DFT results

* L21 Co$_2$GaTa, -1.2% equibiaxial strain in (001): PBEsol+SOC density of states within about 0.2 eV of the Fermi level 0.506 states/eV per atom, largest spin moment on one atom 0.941 μB, largest orbital moment on one atom, in size 0.055 μB
* tetragonal CuInSb (space group P4/nmm, #129), same cell size and shape as AuInSb: rSCAN density of states within about 0.2 eV of the Fermi level 0.475 states/eV per atom
* beta-tin, +0.8% equibiaxial strain in (100): HSE06 density of states within about 0.2 eV of the Fermi level 0.415 states/eV per atom, mean Fermi velocity 14.25 10⁵ m/s, energy relative to the unstrained cell 0.936 meV/atom, mean in-plane stress, positive in tension 0.393 GPa
* tetragonal AgCIrY$_2$ (space group P4/mmm, #123): MS0 density of states within about 0.2 eV of the Fermi level 0.287 states/eV per atom
* cubic Cu$_3$Ni (space group Pm-3m, #221), same cell size and shape as PtCu$_3$: PBEsol density of states within about 0.2 eV of the Fermi level 0.703 states/eV per atom, mean Fermi velocity 3.784 10⁵ m/s, largest spin moment on one atom 0.000 μB, Drude plasma energy (mean over directions) 5.633 eV, resistivity times mean free path, ρλ (mean over directions) 8.336 10⁻¹⁶ Ω m²
* orthorhombic CSi$_3$ (space group Cmcm, #63): LDA density of states within about 0.2 eV of the Fermi level 0.116 states/eV per atom
* tetragonal HfP$_2$Sc (space group I4$_1$/amd, #141): r2SCAN density of states within about 0.2 eV of the Fermi level 0.323 states/eV per atom
* Pd5Cd (space group Cmmm): PBEsol density of states within about 0.2 eV of the Fermi level 1.135 states/eV per atom, shear modulus (Hill average) 55.75 GPa, Young's modulus (Hill average) 151.6 GPa, Poisson's ratio (Hill average) 0.360, longitudinal speed of sound in a polycrystal 4.644 km/s, transverse speed of sound in a polycrystal 2.175 km/s
* cubic platinum (space group Fm-3m, #225): SCAN density of states within about 0.2 eV of the Fermi level 1.628 states/eV per atom, mean Fermi velocity 4.586 10⁵ m/s
* orthorhombic MgZr$_3$ (space group Pmmm, #47), same cell size and shape as Zr$_3$Zn: optB86b-vdW density of states within about 0.2 eV of the Fermi level 0.969 states/eV per atom
* orthorhombic AlGa$_2$Ir$_2$NiTi$_3$ (space group Amm2, #38): PBEsol density of states within about 0.2 eV of the Fermi level 0.386 states/eV per atom, shear modulus (Hill average) 92.30 GPa, Young's modulus (Hill average) 237.9 GPa, Poisson's ratio (Hill average) 0.289, longitudinal speed of sound in a polycrystal 5.667 km/s, transverse speed of sound in a polycrystal 3.089 km/s
* La4Cr4SeS (space group C2/m): HSE06 (remark: not the ground state; doubtful) density of states within about 0.2 eV of the Fermi level 0.436 states/eV per atom
* A15 AuV$_3$ (space group Pm-3n, #223), biaxially strained by +1.6% in the (110) plane, cell otherwise fixed: HSE06 density of states within about 0.2 eV of the Fermi level 0.768 states/eV per atom, energy relative to the unstrained cell 10.80 meV/atom, mean in-plane stress, positive in tension 7.419 GPa
* BaPtInSn2 (space group Imm2): LDA density of states within about 0.2 eV of the Fermi level 0.422 states/eV per atom
* TaAs2 (space group P4/nmm): r2SCAN density of states within about 0.2 eV of the Fermi level 0.337 states/eV per atom, Drude plasma energy (mean over directions) 4.775 eV, Drude plasma energy (in the basal plane) 5.505 eV, Drude plasma energy (along c) 2.792 eV, resistivity times mean free path, ρλ (mean over directions) 15.79 10⁻¹⁶ Ω m², resistivity times mean free path, ρλ (in the basal plane) 12.58 10⁻¹⁶ Ω m²
* hexagonal C$_2$InV$_4$Zn (space group P-6m2, #187): LDA density of states within about 0.2 eV of the Fermi level 0.488 states/eV per atom
* NbRuPdCu (space group Pmmm): SCAN density of states within about 0.2 eV of the Fermi level 0.236 states/eV per atom, mean Fermi velocity 4.797 10⁵ m/s
* ZrCuSi2 (space group P4/nmm): LDA density of states within about 0.2 eV of the Fermi level 0.411 states/eV per atom
* orthorhombic MgPd$_5$ (space group Cmmm, #65), pressurized to 1.5 GPa: vdW-DF-cx density of states within about 0.2 eV of the Fermi level 1.011 states/eV per atom
* Mg2PdNi (space group P4/mmm): rMS-RPBEl density of states within about 0.2 eV of the Fermi level 0.350 states/eV per atom
* rhombohedral NPdV$_2$ (space group R-3m, #166): TM density of states within about 0.2 eV of the Fermi level 0.830 states/eV per atom, mean Fermi velocity 3.375 10⁵ m/s
* cubic IrMgTi$_2$ (space group Fm-3m, #225): optPBE-vdW density of states within about 0.2 eV of the Fermi level 1.109 states/eV per atom, mean Fermi velocity 1.976 10⁵ m/s, shear modulus (Hill average) 35.12 GPa, Young's modulus (Hill average) 97.40 GPa, elastic constant C11 176.6 GPa, elastic constant C12 126.9 GPa
* cubic FeNbV$_2$ (space group Fm-3m, #225): HISS density of states within about 0.2 eV of the Fermi level 0.718 states/eV per atom, mean Fermi velocity 4.132 10⁵ m/s
* delafossite PdCoO2 (space group R-3m), -1.2% biaxial strain in the (0001) plane: HSE06 density of states within about 0.2 eV of the Fermi level 0.076 states/eV per atom, energy relative to the unstrained cell 4.124 meV/atom, mean in-plane stress, positive in tension -5.543 GPa